Calculated properties

Al₄Ge₄Te₃S (Pm) by PET-OMat-S+D3(BJ) (machine-learned potential) -> formation energy -0.3 eV per atom
Ag₃VTe₄ (P-43m) by r2SCAN meta-GGA -> formation energy -0.2 eV per atom
Ni₂AuCuIn₂ (P3m1) by GGA-PBEsol -> formation energy 0.0 eV per atom
Al₅GaAs₅Se (P1) by DFT-LDA (remark: doubtful: it includes the strain energy of another functional's geometry) -> formation energy -0.3 eV per atom